First-principles data

Crystal; Symmetry; Case; Method; Result
monoclinic In2AlGaO6; Cm, #8; under biaxial strain of +1.5% in the (001) plane, other dimensions fixed; GGA-PBEsol; "mean nearest-neighbour distance 1.885 Å; shortest O nearest-neighbour distance 1.774 Å; maximum distance from O to its first-shell neighbors 1.884 Å"
Pt4Tl2Bi3Cl3; -; two-dimensional structure; r²SCAN; "mean nearest-neighbour distance 2.650 Å; thickness between the outermost atoms 3.687 Å; cell parameter a 7.504 Å; unit-cell parameter b 13.91 Å; average distance from the Cl site to its 3 nearest neighbors 2.601 Å"
cubic MgCdAl4O8; F-43m, #216; under biaxial strain of +3% in the (001) plane, other dimensions fixed; GGA-PBE; "mean nearest-neighbour distance 1.979 Å; shortest Cd nearest-neighbour distance 2.142 Å; maximum distance from Cd to its first-shell neighbors 2.142 Å"
orthorhombic WPtSi; Pnma, #62; lattice parameters set to TiPtSi values; GGA-PBEsol; "mean nearest-neighbour distance 2.395 Å; average distance from the W site to its 15 nearest neighbors 2.932 Å"
tetragonal RuO2; P42/mnm, #136; uniaxial strain ∥ [001]: +1%, transverse dimensions constant; GGA-PBEsol; "mean nearest-neighbour distance 1.938 Å; shortest O nearest-neighbour distance 1.938 Å; maximum distance from O to its first-shell neighbors 1.982 Å"
MnCdSn2O6; R3; on the lattice of CaCdSn2O6; GGA-PBE; "mean nearest-neighbour distance 2.132 Å; average distance from the Mn site to its 6 nearest neighbors 2.325 Å"
monoclinic AlGaO3; C2/m, #12; lattice parameters set to ScGaO3 values; GGA-PBE; "mean nearest-neighbour distance 1.955 Å; average distance from the Al site to its 6 nearest neighbors 2.075 Å"
tetragonal In2CdF4; I4/mmm, #139; lattice parameters set to In2FeF4 values; r²SCAN; "mean nearest-neighbour distance 2.258 Å; average distance from the Cd site to its 6 nearest neighbors 2.153 Å"
Pd4GeSi; P-6m2; on the lattice of Ru4GeSi; GGA-PBE; "mean nearest-neighbour distance 2.513 Å; Pd-site bond distance averaged over the first neighbor shell 2.728 Å"
Pb2SiGe3; P3m1; +3% biaxial strain in the (0001) plane, other dimensions held; GGA-PBE; "mean nearest-neighbour distance 2.672 Å; shortest Pb nearest-neighbour distance 2.761 Å; maximum distance from Pb to its first-shell neighbors 2.799 Å"
Ag6AlBi; Pmm2; +1.5% uniaxial strain along [010], other dimensions held; GGA-PBE; "mean nearest-neighbour distance 2.890 Å; shortest Al nearest-neighbour distance 2.874 Å; maximum distance from Al to its first-shell neighbors 3.318 Å"
rhombohedral ordered In0.5Al0.5Sb; R3m, #160; lattice parameters set to GaAlSb2 values; GGA-PBE; "mean nearest-neighbour distance 2.652 Å; average distance from the In site to its 4 nearest neighbors 2.748 Å"
Zr2S3Te; P3m1; on the lattice of Mo2S3Te; r²SCAN+rVV10; "mean nearest-neighbour distance 2.564 Å; average distance from the Zr site to its 6 nearest neighbors 2.608 Å"
W2MoS4Se2; -; two-dimensional structure, isotropic in-plane strain of +2%; GGA-PBEsol; "mean nearest-neighbour distance 2.434 Å; thickness between the outermost atoms 3.253 Å; shortest Se nearest-neighbour distance 2.525 Å; maximum distance from Se to its first-shell neighbors 2.537 Å"
rhombohedral GeCr2SiTe6; R3, #146; under +2.25% shear between [1-100] and [11-20]; rVV10; "mean nearest-neighbour distance 2.595 Å; shortest Ge nearest-neighbour distance 2.369 Å; maximum distance from Ge to its first-shell neighbors 2.663 Å"
ZrVS4; -; two-dimensional structure; GGA-PBEsol; "mean nearest-neighbour distance 2.408 Å; thickness between the outermost atoms 2.983 Å; cell parameter a 3.408 Å; unit-cell parameter b 5.915 Å; average distance from the Zr site to its 6 nearest neighbors 2.518 Å"